At the HSE06 hybrid DFT level, RbPt2RhS6 (space group P-31m) shows a calculated energy gap of 2.5 eV.

At the HSE06 hybrid DFT level, SrCaMg2Si2 (space group Pmc2_1) shows a calculated energy gap of 0.3 eV.

At the GW (G₀W₀@r²SCAN) level, BPO4 (boron phosphate) (space group Pc) shows a calculated energy gap of 10.9 eV.

At the r2SCAN meta-GGA level, CsSr2ReO6 (space group C2/m) shows a calculated energy gap of 2.2 eV.